Computed values

Task: estimate the rev-vdW-DF2 result for the reaction SiClN(CH3)2* → SiN(CH3)2* + Cl* on Ni-terminated δ-Ni2Si(100) (axes b < a < c) (remark: not checked against measurements).
Answer: reaction energy for separately adsorbed reactants and products 0.09 eV

Q: What does RPBE//r2SCAN+rVV10 give for the reaction Al(CH3)3(g) + H* → Al(CH3)2* + CH4(g) (exchange with a surface group; the molecule's C atom bonds to the surface group's H atom, and the rest of the molecule stays on the surface) at a surface Al atom on H-covered AlN(0001) surface (H on three top atoms in four, 1.00 nm² cell) (remark: not checked against measurements; other bonds change too)?
A: The net reaction energy including product desorption, from separated reactants to separated products is -1.20 eV, the energy of reaction from isolated reactants to adsorbed products, before any product desorbs is -1.13 eV and the energy required to desorb the gaseous product is -0.07 eV.

Q: What does r2SCAN on r2SCAN+rVV10 geometries give for the reaction Zn-O + H2O → Zn-OH + H-O of one molecule with one Zn-O bond in amorphous InGaZnO4 (mean over 3 typical bonds) (remark: the same calculation in r2SCAN+rVV10 missed its lab check on reaction energies; a learned potential made the glass; the search is unsure in glasses with a metal; many such bonds gave no path; at some sites the attacked bond doesn't fully break; at some sites it includes a lasting rearrangement of the glass)?
A: The energy of the product minus that of the free molecule plus the empty glass is 0.83 eV.

Task: estimate the RPBE//rev-vdW-DF2 result for the reaction Al(C2H5)2(Cp)* → Al(C2H5)2* + (Cp)* on Al/Ir-terminated IrAl(110) (remark: this method puts whole depositions too far uphill).
Answer: reaction energy for separately adsorbed reactants and products -0.04 eV

Task: estimate the RPBE//rev-vdW-DF2 result for the surface reaction CH3OH_ads → CH3_ads + OH_ads on tetragonal MoSi2(112), Si termination (remark: not checked against measurements).
Answer: reaction energy for separately adsorbed reactants and products -2.29 eV

Task: estimate the r2SCAN+rVV10//rev-vdW-DF2 result for AlH3Cl* + ScCl2* → AlH2Cl* + ScHCl2* on Al3Sc(111) (Al/Sc termination) (remark: this method puts whole depositions too far uphill).
Answer: reaction energy for separately adsorbed reactants and products -0.43 eV

Task: estimate the optB88-vdW//rev-vdW-DF2 result for dissociation of adsorbed C2H2 into 2 adsorbed CH on Rh(111) at a Si precoverage of 15.9 nm⁻² (1.01 nm² cell) (remark: not checked against measurements).
Answer: reaction energy for separately adsorbed reactants and products -0.40 eV

Task: estimate the r2SCAN+rVV10//rev-vdW-DF2 result for the reaction Rh(CH2CHCH2)(CO)2* → Rh(CH2CHCH2)(CO)* + CO* on Al/Rh-terminated RhAl(110) (remark: this method puts whole depositions too far uphill).
Answer: reaction energy for separately adsorbed reactants and products -0.46 eV

Q: What does RPBE//rev-vdW-DF2 give for the reaction MoO2(C2H5)Cl* + H* → MoO2Cl* + C2H6* on the Mo(110) surface (remark: this method puts whole depositions too far uphill)?
A: The reaction energy for separately adsorbed reactants and products is -0.09 eV.

Q: What does r2SCAN+rVV10//rev-vdW-DF2 give for the surface reaction Al(CH3)3(ads) + RuCl2(CO)3(ads) → Al(CH3)3Cl(ads) + RuCl(CO)3(ads) on Ru(0001) (remark: this method puts whole depositions too far uphill; a bond is so stretched that an adsorbate may be little more than its pieces)?
A: The reaction energy for separately adsorbed reactants and products is -1.22 eV.

Task: estimate the rev-vdW-DF2//r2SCAN+rVV10 result for the etch step *Zn + *OH + HF(g) → *Zn-F + H2O(g) (HF turning OH into H2O) on hydroxylated wurtzite ZnO(0001), with 5.6 bridging OH per nm² (1.08 nm² cell) (remark: not checked against measurements; the polar slab has an unscreened field).
Answer: reaction energy ΔE = E(separated products) − E(separated reactants) -0.37 eV and most favorable ΔE_r among the sites examined, with reactants and products both at infinite separation -0.47 eV

Task: estimate the r2SCAN+rVV10 result for the reaction MoF6 → MoF5* + F* at a full inhibitor layer of acetylacetone (enol) (bound by Hacac → C5H7O2* + ½ H2; 2.7 per nm²), less one molecule per cell, on bare W(110) (1.48 nm² cell) (remark: not checked against measurements).
Answer: reaction energy to the adsorbed products, relative to the separated reactants -4.95 eV

Task: estimate the RPBE//rev-vdW-DF2 result for the reaction Ti(CH3)Cl3* + Al* → Ti(CH3)Cl2* + AlCl* on Al-terminated γ-TiAl(110) (remark: this method puts whole depositions too far uphill; may include the slab's own magnetism).
Answer: reaction energy for separately adsorbed reactants and products -0.62 eV

Task: estimate the r2SCAN+rVV10//rev-vdW-DF2 result for the reaction SiH4* + Br* → SiH3* + HBr* on Si-terminated C54-TiSi2(111) (remark: not checked against measurements; a pose with a barely broken bond is lower).
Answer: reaction energy for separately adsorbed reactants and products 0.72 eV

Q: What does rev-vdW-DF2 give for the reaction Hacac* → acac* + H* on Sc/Si-terminated ScSi(010) (axes c < a < b) (Hacac: acetylacetone (enol), acac: acetylacetonate) (remark: not checked against measurements; the program warned about an electronic state)?
A: The reaction energy for separately adsorbed reactants and products is -0.75 eV.

Q: What does r2SCAN+rVV10//rev-vdW-DF2 give for CH2C(O)CHN(CH2)CH2O(ads) → CH2NCHC(CH2)O(ads) + HCHO(ads) on Cu(111) (remark: not checked against measurements)?
A: The reaction energy for separately adsorbed reactants and products is 0.66 eV.

Task: estimate the HSE06-D3(BJ)//r2SCAN+rVV10 result for the reaction O-H* + BuCN → O-(BuCN·H)* (BuCN = pentanenitrile) on a-SiO2 with an OH site density of 4.1 sites/nm² (1.45 nm² cell) (remark: not checked against measurements; one patch of a glass that a learned potential made; the slab has a lower form).
Answer: reaction energy to the adsorbed products, relative to the separated reactants -0.51 eV

Task: estimate the RPBE//rev-vdW-DF2 result for the reaction Ta(CH3)3Cl2* + H* → Ta(CH3)3Cl* + HCl* on Si-terminated TaSi2(10-12) (remark: this method puts whole depositions too far uphill).
Answer: reaction energy for separately adsorbed reactants and products 0.54 eV

Q: What does optB88-vdW//rev-vdW-DF2 give for the reaction C2* → 2 C* on N-terminated ε-TaN(10-11) (remark: not checked against measurements)?
A: The reaction energy for separately adsorbed reactants and products is 1.01 eV.

Q: What does r2SCAN+rVV10//rev-vdW-DF2 give for the H-transfer step from adsorbed CH3N(C)CH2CN(CH2)CH3 to the Ni(111) surface, CH3N(C)CH2CN(CH2)CH3* → CH3N(C)CH2CN(CH)CH3* + H* (remark: not checked against measurements)?
A: The reaction energy for separately adsorbed reactants and products is -0.05 eV.

Q: What does rev-vdW-DF2 give for CH2N* → CH2* + N* on Ru/Si-terminated RuSi(110) with the CsCl structure (remark: not checked against measurements)?
A: The reaction energy for separately adsorbed reactants and products is 0.97 eV.

Q: What does RPBE//rev-vdW-DF2 give for the reaction SiClI* → SiCl* + I* on Si-terminated NbSi2(10-12) (remark: not checked against measurements)?
A: The reaction energy for separately adsorbed reactants and products is -0.95 eV.

Q: What does RPBE//r2SCAN+rVV10 give for the reaction GeH3* → GeH2* + H* (decomposition of an adsorbed fragment; the group's H moves to a surface Ge atom that is three or more bonds from its site, and its Ge atom bonds to a surface Ge atom that is two bonds from its site) at the two atoms of one dimer (Ge-GeH3 and Ge-H) on otherwise clean Si(001)-(2×1) with all first-layer atoms being Ge (2.36 nm² cell) (remark: not checked against measurements)?
A: The ΔE_r to the product at the lowest-energy site found is -0.23 eV.

Task: estimate the optB88-vdW//rev-vdW-DF2 result for N(CH3)3 loss from AlH3(N(CH3)3)* to give AlH3* + N(CH3)3* on cobalt (0001) (remark: this method puts whole depositions too far uphill).
Answer: reaction energy for separately adsorbed reactants and products 0.84 eV